α-cristobalite SiO2(101) at a hydroxyl coverage of 4.9 nm⁻² (one OH per silanol Si), reaction O-H* + Mg(EtCp)2 → O-Mg(EtCp)* + EtCpH (first ligand exchange), 1.63 nm² cell
functional: transition-state theory on HSE06-D3(BJ)//r²SCAN+rVV10
remark: r2SCAN+rVV10 missed its lab check on barriers; the products lie above the transition state
log10 of the rate constant of crossing the barrier in s⁻¹ (from the adsorbed state, 100 °C): 10.0
log10 of the rate constant of crossing the barrier in s⁻¹ (from the adsorbed state, 200 °C): 10.6
log10 of the rate constant of crossing the barrier in s⁻¹ (from the adsorbed state, 300 °C): 11.0
log10 of the rate constant of crossing the barrier in s⁻¹ (from the adsorbed state, 400 °C): 11.2

clean (100) surface of TiN, Co atom (in C11H10Co2O5; bonded to 5 C and Co, and to Ti of the surface) of the adsorbed product of the step CCTBA → CO* + C11H10Co2O5* (CCTBA dissociates at its Co-C bond), coverage 0.86 per nm²
functional: PBEsol ΔSCF on r²SCAN+rVV10 geometries
remark: its lab check passed, but had no case like this; its calibration, in a metal, may not carry over; the product may have lower forms; less sure for a transition metal in a compound
core-level Co 2p3/2 binding energy (from the Fermi level, calibrated to one measured line): 779.99 eV

wurtzite GaN, lithium–aluminum complex (Li_{Ga}–Al_{Ga}), charge -1, spin 1/2, about C1 symmetry, nucleus: Li with 3 N at 1.96 to 1.98 Å, part of the defect, 2.45 Å from the atom with the most spin
functional: HSE06
net p spin on the atom (in its PAW sphere): 0.001 electrons

gaseous PH2(SH), name: (sulfanyl)phosphine
functional: G0W0@ωB97X-D3(BJ)//ωB97X-D3(BJ)
remark: not checked against measurements
binding energy of occupied level 7 (counted from the highest, with levels of like energy grouped): 23.6 eV

supported Bi_5 cluster on a single layer of WS2, lowest form found, unreacted with the surface
functional: PBEsol
remark: the same calculation in r2SCAN+rVV10 missed its lab check
binding energy per atom against isolated adatoms (positive if bound): 2.11 eV
energy to detach one atom as an isolated adatom: 1.58 eV
binding energy per atom against free atoms (positive if bound): 2.34 eV
energy to split into adsorbed clusters of 3 and 2 atoms: 2.52 eV

Ru-site P in amorphous Ru50Ti50, mean over sites
functional: r2SCAN
remark: a learned potential made the glass
Bader charge of P: -1.16 e
Bader volume of P: 17.5 Å³
magnetic moment of P: 0 μB
distance from P to its nearest atom: 2.40 Å

hydroxylated α-Al2O3(0001) (15.3 bridging OH/nm²), C atom (in a molecule with no bond to the surface; bonded to 3 H and O) of intact adsorbed Hf(MeCp)2Me(OMe), coverage 0.73 per nm²
functional: r²SCAN ΔSCF on r²SCAN+rVV10 geometries
remark: not checked against measurements
core-level C 1s binding-energy shift (relative to C bonded to 3 H and O in gaseous Hf(MeCp)2Me(OMe)): -1.13 eV
initial-state part of the C 1s shift (relative to C bonded to 3 H and O in gaseous Hf(MeCp)2Me(OMe)): -0.24 eV
final-state (screening) part of the C 1s shift (relative to C bonded to 3 H and O in gaseous Hf(MeCp)2Me(OMe)): -0.89 eV

diamond cubic Si, oxygen–nitrogen complex (O_{i}–N_{i}), net spin 1 μB at charge 0 and 0 μB at charge -1
functional: HSE06
remark: one charge is never the lowest (negative U); such values missed their lab check
relaxation energy (charge 0, from the geometry of charge -1): 0.23 eV
Huang Rhys factor (charge 0, from the geometry of charge -1): 12
effective phonon energy (charge 0, along the 0/-1 configuration coordinate): 20 meV
relaxation energy (charge -1, from the geometry of charge 0): 0.19 eV
Huang Rhys factor (charge -1, from the geometry of charge 0): 9.4
effective phonon energy (charge -1, along the 0/-1 configuration coordinate): 21 meV

reaction PtCl2(CO)2* + Si* → PtCl(CO)2* + SiCl* on Si-terminated PtSi(011) (axes b < a < c) precovered with 15.8 Si per nm², 1.58 nm² cell
functional: rev-vdW-DF2
remark: the surface itself rearranges; the search may have missed a lower arrangement of the layer; a lower path, on which other bonds change too, may exist; the barrier may be too low, as DFT didn't follow the whole path; DFT didn't follow the whole path; further bonds break past the saddle
Pt-Cl distance in the transition state (breaking bond): 2.60 Å
Cl-Si distance in the transition state (forming bond): 2.29 Å
magnitude of the transition state's imaginary frequency (rigid slab): 92 cm-1
net Bader charge on the adsorbate in the transition state: -1.94 e
zero-point correction to the forward barrier: -0.04 eV

N on O's site near the interface of Al2O3 on GaN(0001), 0.8 Å into the amorphous Al2O3 from interface 1, the Ga face, (0001), of GaN against Al2O3, at a site bonded to 2 Al + 1 Ga
functional: HSE06
remark: one site in one model; this method missed its lab check
transition level above valence band of amorphous Al2O3 (0/-1): 1.81 eV
transition level below conduction band of amorphous Al2O3 (0/-1): 3.63 eV

cubic In2O3, magnesium–germanium complex (Mg_{In}–Ge_{In}), in its lowest form at each charge
functional: HSE06
remark: not checked against measurements
lowest principal value of the elastic dipole (positive if it expands the crystal) (charge 0): -17.9 eV
middle principal value of the elastic dipole (positive if it expands the crystal) (charge 0): -16.4 eV
highest principal value of the elastic dipole (positive if it expands the crystal) (charge 0): -13.2 eV

polar Pca2₁ HfO2 containing Y on 6.25% of cation sites together with compensating O-site vacancies on 1.56% of O sites, clamped to the polar phase's (111) plane at 0% biaxial strain, in its own lowest orientation, one quasi-random Hf30Y2O63 cell
functional: r²SCAN+rVV10
volume per cation site: 33.51 Å³
mean in-plane stress (positive if tensile): 0.3 GPa

SiHCl3 adsorbed on Co/Si-terminated CoSi(100) precovered with 2.6 acac per nm², 1.56 nm² cell, acac: acetylacetonate
functional: optB88-vdW//rev-vdW-DF2
remark: the same calculation in rev-vdW-DF2 missed its lab check on clean surfaces
adsorption energy (negative if bound): -0.70 eV

amorphous indium gallium zinc oxide with an atomic ratio of In:Ga:Zn = 2:1:1, In atom (bonded to 5 O; 3.97 Å from the defect) at an O vacancy holding one H (charge -1; as H on metal; the missing O was bonded to 1 In, 2 Ga and 1 Zn; nearest metals Ga at 1.6 Å, Ga at 1.6 Å, Zn at 2.1 Å, In at 2.1 Å and In at 3.7 Å)
functional: LAK on r²SCAN geometries
remark: such values missed their lab check, which had only other elements; a learned potential made the glass; it may ionize in a larger cell; metals trap two of the electrons, and in HSE06 such forms are almost never as stable as charge +1
quadrupole coupling C_Q of ¹¹⁵In: 199 MHz

amorphous ternary oxide containing indium and zinc in a mole ratio of 2 to 1, O atom (bonded to 2 In and 2 Zn; 2.71 Å from the defect) at an O vacancy holding two H (charge 0; as two H on metals; the missing O was bonded to 3 In and 1 Zn; nearest metals In at 2.0 Å, In at 2.1 Å, In at 2.4 Å, Zn at 2.7 Å and In at 3.3 Å)
functional: LAK on r²SCAN geometries
remark: such values missed their lab check; a learned potential made the glass
quadrupole coupling C_Q of ¹⁷O: -1.96 MHz

the aqueous conversion of [Hf(C6H5O3)(OH)(H2O)4]²⁺ (pentagonal bipyramidal, singlet, ligand bound by 1 carbonyl O and 1 phenolic O) to [Hf(C6H5O3)(OH)(H2O)5]²⁺ (dodecahedral, singlet, ligand bound by 1 carbonyl O and 1 phenolic O), balanced by liquid water; ligand, in any protonation state: maltolate
functional: PBE0-D3(BJ)/SMD//B3LYP-D4 with no outer waters
remark: not checked against measurements
standard Gibbs energy change at 25 °C: 23.3 kJ/mol

HfC in #225, vacancy-assisted cobalt migration, on Hf's site, paired with a vacancy of Hf
functional: PBEsol on r²SCAN geometries
remark: not checked against measurements
solute-vacancy binding energy (positive if they attract): 1.77 eV

bare GaAs(110) slab, etch step CH3Cl(g) → CH3 (on 1 As) + Cl (on 1 Ga) (CH3Cl breaking its C-Cl bond), 1.35 nm² cell
functional: rev-vdW-DF2//r²SCAN+rVV10
remark: not checked against measurements
adsorption energy before reaction (negative if bound): -0.44 eV
reaction energy (from the separated reactants to the product): -1.33 eV

bare monoclinic ZrO2(-111), Ga atom (bonded to 3 C, and to O of the surface) of intact adsorbed GaEt3, coverage 0.75 per nm²
functional: HSE06 ΔSCF on r²SCAN+rVV10 geometries
remark: its lab check passed, but had no case like this; its calibration, in a metal, may not carry over
core-level Ga 2p3/2 binding energy (from the vacuum level of the adsorbate-free surface, calibrated to one measured line): 1120.91 eV

isolated Ag adatom on strained Ir(111) (in-plane ε_xx = ε_yy = −1.5%)
functional: transition-state theory on RPBE with r²SCAN+rVV10's prefactor
remark: not checked against measurements; only a scale, as the barrier is under 3 kT
rate per path of hopping in the easiest direction (100 °C): 1.1e+11 s⁻¹
rate per path of hopping in the easiest direction (250 °C): 2.2e+11 s⁻¹
rate per path of hopping in the easiest direction (400 °C): 3.3e+11 s⁻¹

amorphous indium gallium zinc oxide with an atomic ratio of In:Ga:Zn = 3:2:1, O atom (bonded to 3 Ga; 1.75 Å from the defect) at interstitial H (charge +1; as a hydroxyl; nearest metals Ga at 2.4 Å, In at 2.6 Å, Ga at 2.7 Å, Ga at 3.1 Å and Ga at 3.2 Å)
functional: LAK on r²SCAN geometries
remark: such values missed their lab check; a learned potential made the glass; includes a lasting rearrangement of the glass
quadrupole coupling C_Q of ¹⁷O: 3.86 MHz

dimerized 2×1 (100) surface of Si0.5Ge0.5 with one hydrogen atom chemisorbed on each dimer atom, band of the antisymmetric Si-C stretch of CH3 bonded to Si (mixed with the rock of CH3 bonded to Si; 2 modes per cell) at the reacting site after the step Si-H* + SiMe3(NMe2) → Si-SiMe3* + HNMe2, 1.2 nm² cell
functional: PBEsol
remark: not checked against measurements; one random arrangement of the alloy; the product may have lower forms
infrared intensity (per cell, field normal to the surface): 0.1 km/mol

β-Si3N4(0001) (NH2: 6.0 nm⁻², NH: 6.0 nm⁻²), band of the antisymmetric Hf-N stretch of NH2 bonded to Hf (2 modes per cell) at the reacting site after the step N-HfCl(NH2)2* + NH3 → N-Hf(NH2)3* + HCl (earlier: HfCl4 binds at N-H and loses Cl as HCl, then NH3 replaces the grafted group's Cl with NH2, releasing HCl (twice)), 1.5 nm² cell
functional: rev-vdW-DF2
remark: such values missed their lab check in r2SCAN+rVV10; the product may have lower forms; less sure, as it couples to atoms that were held
harmonic wavenumber (intensity-weighted mean): 509 cm-1

amorphous ternary oxide containing indium and zinc in a mole ratio of 1 to 3, Zn atom (bonded to 4 O; 3.65 Å from the defect) at interstitial H (charge -1; as H on metal; nearest metals In at 1.8 Å, Zn at 2.5 Å, Zn at 2.6 Å, Zn at 2.7 Å and Zn at 3.2 Å)
functional: r2SCAN
remark: such values missed their lab check; a learned potential made the glass; usually not the lowest form at this charge
quadrupole coupling C_Q of ⁶⁷Zn: -16.4 MHz
field-gradient asymmetry η: 0.72